With HSE06-D3(BJ)//r²SCAN+rVV10, we obtain for the etch step (*CH2)2(*O)SiF + H(g) → (*CH2)(*O)SiHF + *CH2• (H• breaking the Si-C back bond, from the Si side; CH2 in place of two of the site's O neighbours) on hydroxylated α-cristobalite SiO₂(101) surface with a single-silanol density of 4.9 OH/nm² (cell area 1.63 nm²) (remark: not checked against measurements) an adsorption energy before reaction (negative if bound) of -0.02 eV and a ΔE_rxn (separated reactants → product) of 0.27 eV.

Calculations on the reaction Ge2H6(g) + Cl* → GeH3* + GeH3Cl(g) (exchange with a surface group; the two bonds swap partners) at a surface Si atom that is rebonded to a step on Cl-terminated Si(001)-(2×1) with rebonded SB steps (surface supercell of 4.73 nm²) with rev-vdW-DF2//r²SCAN+rVV10 (remark: not checked against measurements) yield an adsorption energy before reaction (negative if bound) of -0.30 eV and an E(separated products, best site found) − E(separated reactants) of 0.09 eV.